Simulation summary

amorphous In-Zn-O with In:Zn = 5:1, In atom (bonded to 5 O; 3.74 Å from the defect) at interstitial H (charge -1; as a hydroxyl; nearest metals Zn at 2.5 Å, In at 2.7 Å, In at 2.9 Å, In at 2.9 Å and In at 3.1 Å) / r2SCAN meta-GGA (remark: not checked against measurements; a learned potential made the glass; it may ionize in a larger cell; metals trap two of the electrons, and in HSE06 such forms are almost never as stable as charge +1; includes a lasting rearrangement of the glass; without the cell's charged background, about 0.2 eV higher per unit of positive charge; with the core hole its sign may differ) / initial-state In 1s core-level binding energy shift relative to the In average in the defect-free film 0.20 eV / initial-state In 1s core-level shift (CLS) from the same atom's binding energy in the pristine structure 0.23 eV